## S (P3_221), -0.75% strain applied along the [0001] axis
DSH results
theoretical smallest direct gap: 4.445 eV

## TlScCdF6 (P312), at the lattice parameters of CsScCdF6
PBEsol results
theoretical band gap: 4.7 eV

## Ta2TiSi3C6 (P3m1)
HSE06 results
density of states within about 0.4 eV of the Fermi level: 0.251 states/eV per atom
shear modulus (Hill average): 89.88 GPa
Young's modulus (Hill average): 236.2 GPa
elastic constant C11: 388.4 GPa
elastic constant C12: 134.7 GPa
elastic constant C13: 119.9 GPa

## Ta2V3C2N3 (P-6m2)
r²SCAN results
density: 9.889 g/cm³
mean distance to the nearest neighbour: 2.123 Å
lattice constant a: 2.872 Å
lattice constant c: 13.65 Å
mean distance from the V site to its 6 nearest neighbours: 2.105 Å

## Mg6In2O (P4/mmm)
LDA results
theoretical band gap: 0.0 eV

## ordered Ga0.5Al0.5N (P-4m2), +1.6% biaxial strain in (001), no Poisson relaxation
LDA results
energy relative to the unstrained cell: 6.851 meV/atom
mean in-plane stress, positive in tension: 6.915 GPa

## ordered BaS0.5Se0.5 (R-3m)
PBEsol results
volume: 34 Å³ per atom

## CuGePSe (R3m)
LDA results
theoretical band gap: 0.0 eV

## LaWN3 (P2_1/m)
r²SCAN results
bulk modulus: 103 GPa

## Ge7S2Se2Te3 (R-3m)
PET-OMat-S (machine-learned potential) results
energy of formation: -0.1 eV per atom

## TaPd2Ga (P4/mmm)
r²SCAN results
density of states within about 0.2 eV of the Fermi level: 0.593 states/eV per atom
mean Fermi velocity: 5.348 10⁵ m/s
Drude plasma energy (mean over directions): 6.086 eV
Drude plasma energy (in the basal plane): 6.378 eV
resistivity times mean free path, ρλ (mean over directions): 8.902 10⁻¹⁶ Ω m²
resistivity times mean free path, ρλ (in the basal plane): 7.854 10⁻¹⁶ Ω m²

## Mg2Hg2ZnS5 (R3m)
r²SCAN results
mean electron mass: 0.16 electron masses

## SrCu2GeP (I4mm), at the lattice parameters of SrPd2GeP
HSE06 results
density of states within about 0.2 eV of the Fermi level: 0.215 states/eV per atom

## Sc2SeS2 (Fdd2)
r²SCAN results
remark: doubtful
mean electron mass: 0.47 electron masses

## Ti3Ni2Au3 (P-62m)
PBEsol results
volume: 15 Å³ per atom

## BaSrCaSiCl2 (Imm2)
PET-OMat-S (machine-learned potential) results
highest zone-centre vibration of the computed cell: 263.4 cm⁻¹
energy of mixing from Ba2SrSiCl2 and SrCa2SiCl2 in the Immm structure: 16.48 meV/atom